{"compound": "amorphous In-Zn oxide (In:Zn = 2:1)", "system": "Zn atom (bonded to 4 O at 1.89 to 2.16 Å), defect-free, quenched sample 6", "method": "r2SCAN with semicore states", "remark": "such values missed their lab check; a learned potential made the glass", "⁶⁷Zn C_Q [MHz]": 23.6}
{"compound": "amorphous In-Ga-Zn oxide (In:Ga:Zn = 2:1:2)", "system": "H atom (neighbours Zn at 1.63 Å (which has 3 O), In at 1.88 Å (5 O); nearest O at 2.56 and 2.63 Å) at an O vacancy holding one H (charge +1; as H on metal; the missing O was bonded to 3 In and 1 Zn; nearest metals In at 1.8 Å, Zn at 2.0 Å, In at 2.2 Å, Ga at 3.5 Å and Zn at 3.7 Å)", "method": "HSE06 on r2SCAN geometries", "remark": "such values missed their lab check, which had only other elements; a learned potential made the glass; includes a lasting rearrangement of the glass", "²H quadrupolar coupling constant (C_Q) [MHz]": 0.084, "EFG asymmetry parameter η": 0.23}
{"compound": "zinc-blende CdTe", "space_group": "F-43m", "system": "As on Te's site next to interstitial H, in its lowest form at each charge", "method": "HSE06", "remark": "not checked against measurements", "formation energy relative to the unstrained crystal at -1.5% hydrostatic volume strain, defect charge 0 [meV]": 7, "formation energy relative to the unstrained crystal at +1.5% hydrostatic volume strain, defect charge 0 [meV]": -8, "E_f(ε) − E_f(0) for charge state q = 0, biaxial strain ε = -2% in the (001) plane, most favorable orientation [meV]": 0, "E_f(ε) − E_f(0) for charge state q = 0, biaxial strain ε = +2% in the (001) plane, most favorable orientation [meV]": -12, "formation energy at -1% strain under [110] uniaxial stress relative to the unstrained crystal, charge state 0, energetically most favourable orientation [meV]": -1, "formation energy at +1% strain under [110] uniaxial stress relative to the unstrained crystal, charge state 0, energetically most favourable orientation [meV]": -7}
{"compound": "La on Ta's site in amorphous Ta50C25N25", "system": "mean over sites", "method": "r²SCAN", "remark": "not checked against measurements; a learned potential made the glass; only 1 site gave a value; sites were chosen for an easy hop of the host's atom", "vacancy-mediated migration barrier into an adjacent Ta vacancy [eV]": 1.27}
{"compound": "InGaZnO4 (indium gallium zinc oxide)", "space_group": "No. 10", "system": "Tc atom occupying a Ga lattice site, Ga and Zn ordered in rows, charge +1, spin 3/2, about Cs symmetry, nucleus: Tc with 5 O at 1.89 to 2.09 Å, part of the defect and with the most spin", "method": "DD-PBE0 on HSE06 geometries", "net unpaired spin inside the atomic Voronoi polyhedron [electrons]": 2.333}
{"compound": "CoSi2", "space_group": "Fm-3m, #225", "system": "sulfur atoms randomly occupying silicon lattice sites, concentration 4% on the silicon sublattice, 2.9 per 100 sites overall", "method": "r2SCAN on PBEsol geometries", "N(E_F) [states/(eV atom)]": 0.28}
{"compound": "monoclinic Ga2O3", "system": "Cd_{Ga}, charge +1, spin 1, on the Ga site with 6 O at a mean 2.00 Å, about Cs symmetry, nucleus: O with 3 Ga at 1.88 to 2.04 Å and 1 Cd at 2.20 Å, 2.78 Å from the atom with the most spin, mean of 2 alike", "method": "r2SCAN on HSE06 geometries", "remark": "in a test radical the isotropic part was over 25% off the all-electron value", "Fermi contact hyperfine coupling a_iso of ¹⁷O [MHz]": -12.7, "anisotropic ¹⁷O hyperfine coupling constant b (A∥ = a + 2b) [MHz]": -11.2}
{"compound": "thermal MoSi2 ALD on the Si termination of hexagonal MoSi2(10-11) with MoCl4 in the first half-cycle and Si2H6 in the second", "system": "doses: 10 Pa for 2 s then 100 Pa for 10 s, with 5 s purges", "method": "a mean-field microkinetic model on optB88-vdW//rev-vdW-DF2 (worse than guessing on published processes)", "remark": "this model missed its lab check; some by-products' volatility is assumed; saturation is unsure, as dense layers rebuild the surface; self-limited growth", "net Mo deposition per ALD cycle at 200 °C [atoms/nm²]": 2.6, "net Si deposition per ALD cycle at 200 °C [atoms/nm²]": 5.2}
{"compound": "amorphous indium gallium zinc oxide with an atomic ratio of In:Ga:Zn = 3:1:1", "system": "In atom (neighbours O at 2.10, 2.19, 2.21 and 2.24 Å; H at 1.74 Å; nearest metal In at 3.33 Å; 1.74 Å from the defect) at an O vacancy holding two H (charge 0; as two H on metals; the missing O was bonded to 1 In and 2 Ga; nearest metals Ga at 2.0 Å, Ga at 2.2 Å, In at 2.7 Å, In at 3.4 Å and In at 3.6 Å)", "method": "HSE06 on r2SCAN geometries", "remark": "such values missed their lab check, which had only other elements; a learned potential made the glass", "quadrupole coupling constant C_Q of ¹¹⁵In [MHz]": -240, "EFG asymmetry parameter η": 0.82}
{"compound": "β-Si3N4", "space_group": "P6_3/m, #176", "system": "Ge_{Si}–P_{Si}, total magnetic moment 0 μB for q = +1 and 1 μB for q = 0", "method": "r²SCAN", "remark": "one charge is never the lowest (negative U); this method missed its lab check", "(+1/0) thermodynamic transition level above the valence band edge [eV]": 3.88, "donor ionization energy (+1/0) [eV]": 1.11}
{"compound": "[RhCl(CO)2]2/SiH2I2 thermal ALD process for RhSi on Si-terminated RhSi(011) (MnP type, b < a < c setting)", "system": "doses: 10 Pa for 2 s then 100 Pa for 10 s, with 5 s purges", "method": "a mean-field microkinetic model on rev-vdW-DF2 (worse than guessing on published processes)", "remark": "this model missed its lab check; growth from the precursor alone may be false; the model has no sink for the precursor's carbon, so any that stays limits growth; some by-products' volatility is assumed; saturation is unsure, as dense layers rebuild the surface; by-products leave only because the model's crowding weakens their binding; unlimited, CVD-like growth from an endless supply of gas; the amount may depend on the film's assumed reach; the deposit may be partly another silicide or the metal", "net Rh deposition per ALD cycle at 400 °C [atoms/nm²]": 37, "net Si deposition per ALD cycle at 400 °C [atoms/nm²]": 49}
{"compound": "the aqueous cleavage of the Sn-O bond of SnF3-OSi(OH)3 (a cluster model of a silicate of Sn) by HF with H3O⁺", "system": "3 further explicit waters, etchant at 1 mol/L, its parts already together, a path on which the metal first binds the new group", "method": "LC-ωPBE-D3(BJ)/SMD//B3LYP-D4", "remark": "this method missed its lab check; in ωB97M-V/SMD it lies below a neighboring minimum, so is no barrier from that side; includes the metal's uptake of water; the metal may hold too few waters; forms with a further bridge, which can be much lower, were left out", "free energy of the hydrogen-transfer transition state TS2 with respect to the isolated reactants at 25 °C [kJ mol⁻¹]": -94.7}
{"compound": "uncovered (111) face of aluminum", "system": "band of the umbrella of CH3 bonded to N (2 modes per cell) at the reacting site after the step SiMe3* → SiMe2* + Me* (earlier: SiMe3(NMe2) dissociates at its bond to NMe2), 1.1 nm² per periodic cell", "method": "r2SCAN+rVV10", "remark": "such values missed their lab check in r2SCAN+rVV10; the product may have lower forms", "harmonic vibrational frequency of the band's lowest mode [cm⁻¹]": 1412, "harmonic wave number of the uppermost mode in the band [cm⁻¹]": 1441}
{"compound": "ZB InP", "system": "Rh_{In}, total magnetic moment 0 μB for q = +2 and 1 μB for q = +1", "method": "DD-r2SCAN", "remark": "such barriers missed their lab check, and real ones can be far lower", "activation barrier for capture of an electron at charge +2, Marcus model [eV]": 1.76, "classical barrier for hole capture at charge state +1 (configuration-coordinate diagram) [eV]": 0.00, "E_b (Marcus), hole capture, q = +1 [eV]": 0.00}
{"compound": "indium zinc oxide (amorphous, 1 In per 5 Zn)", "system": "In atom (bonded to 6 O; 3.91 Å from the defect) at an O vacancy (charge +2; the missing O was bonded to 4 Zn; nearest metals Zn at 1.9 Å, Zn at 2.0 Å, Zn at 2.1 Å, Zn at 2.9 Å and Zn at 3.3 Å)", "method": "r²SCAN", "remark": "such values missed their lab check, which had only other elements; a learned potential made the glass; the sign means little, as η is near 1", "quadrupole coupling constant C_Q of ¹¹⁵In [MHz]": 100, "EFG asymmetry parameter η": 1}
{"compound": "surface reaction cyclo[CH(SiI2)CHCHCHCH]* → cyclo[CH(SiI)CHCHCHCH]* + I* over the Si-terminated (210) facet of HfSi (axes b < c < a)", "method": "RPBE//rev-vdW-DF2", "remark": "not checked against measurements", "ΔE_rxn (species adsorbed separately) [eV]": -0.38}
{"compound": "quartz (SiO2)", "space_group": "P3_221, #154", "system": "Al_{Si}–Na_{i}, charge 0, atom: Al with 4 O at 1.70 to 1.77 Å, part of the defect", "method": "PBEsol ΔSCF on r2SCAN geometries", "remark": "such values missed their lab check, which had only other elements", "Al 2p binding energy minus that of aluminum substituting for silicon in charge state -1 [eV]": 1.22}
{"compound": "indium gallium oxide (amorphous, 1 In per 1 Ga)", "system": "H atom (neighbours In at 1.80 Å (which has 5 O), In at 2.12 Å (5 O); nearest O at 2.60 and 2.60 Å) at interstitial H (charge -1; as H on metal; nearest metals In at 1.8 Å, In at 2.1 Å, In at 3.1 Å, Ga at 3.3 Å and Ga at 3.3 Å)", "method": "LAK on r2SCAN geometries", "remark": "such values missed their lab check, which had only other elements; a learned potential made the glass; usually not the lowest form at this charge; includes a lasting rearrangement of the glass", "²H quadrupolar coupling constant (C_Q) [MHz]": 0.069, "EFG asymmetry parameter η": 0.10}
{"compound": "cubic SiC (3C, F-43m) with 3.12% of the silicon atoms replaced by cadmium (1.5×10²¹ cm⁻³)", "system": "periodic dopants in charge state q = 0, undoped lattice parameters from r2SCAN, w/o SOC", "method": "HSE06 on r2SCAN geometries", "remark": "not checked against measurements", "calculated intrinsic band gap of the host material [eV]": 2.223}
{"compound": "C2H6 on hydroxylated rutile SnO2 (110) with 4.7 on-top OH and 4.7 bridging OH groups per nm²", "system": "associative (non-dissociative) adsorption at 0.78 nm⁻²", "method": "r2SCAN+rVV10", "remark": "not checked against measurements; depends on the slab's thickness", "electronic adsorption energy ΔE_ads, exothermic negative [eV]": -0.26}
{"compound": "Ir(111) with a (2×2) O adlayer at quarter-monolayer coverage in fcc hollows", "system": "band of the skeletal bend at C bonded to three C and Pt (mixed with the Pt-C stretch of CH bonded to two C, Ir and Pt; the lower in wavenumber of 2 such; one mode per cell) at the reacting site after the step Pt(MeCp)Me3 → C9H15Pt* + H* (Pt(MeCp)Me3 dissociates at a C-H bond of the ring's methyl), 1.0 nm² per periodic cell", "method": "r2SCAN+rVV10", "remark": "the product may have lower forms", "fraction of the band's vibrational character from the assigned motion [%]": 19}
{"compound": "Si–N bond rupture upon HF attack on the silicon nitride model compound SiF3-NHSiH3 in aqueous media", "system": "1 further explicit water, etchant at 1 mol/L, associative path", "method": "ωB97M-V/SMD//B3LYP-D4", "remark": "this method missed its lab check", "complexation free energy at 25 °C (reactant complex minus separated reactants) [kJ mol⁻¹]": 24.8, "ΔG at 25 °C from the separated reactants to the first transition state (Si–F bond formation with hydrogen transfer) [kJ mol⁻¹]": 29.8, "free-energy difference at 25 °C (first intermediate, an adduct, minus separated reactants) [kJ mol⁻¹]": 24.9, "free energy of the hydrogen-transfer transition state TS2 with respect to the isolated reactants at 25 °C [kJ mol⁻¹]": 46.5, "Gibbs energy ΔG of the 2nd intermediate (addition complex) relative to the infinitely separated reactants at 25 °C [kJ mol⁻¹]": -29.5, "ΔG‡ for Si-O bond formation via TS3 measured from the separated reactants at 25 °C [kJ mol⁻¹]": -20.4}
{"compound": "reaction Ni(tmeda)Cl2(g) + 2 [Al(CH3)2Cl]2(g) → NiAl(s) + 3 Al(CH3)Cl2(g) + tmeda(g) + 5 CH3(g)", "system": "tmeda: tetramethylethylenediamine", "method": "ωB97M-V with measured sublimation enthalpies and rev-vdW-DF2's formation energy of the solid", "remark": "this method missed its lab check", "reaction enthalpy at 298 K [eV]": 9.44}
{"compound": "C on Si's site near the interface of SiO2 on Si0.75Ge0.25(001) strained to Si", "system": "3.5 angstroms inside the Si0.75Ge0.25 from interface 1", "method": "r²SCAN", "remark": "one site in one model; shallow levels aren't counted", "stable charge state for E_F from E_V to E_C in Si0.75Ge0.25 [e]": 0.00}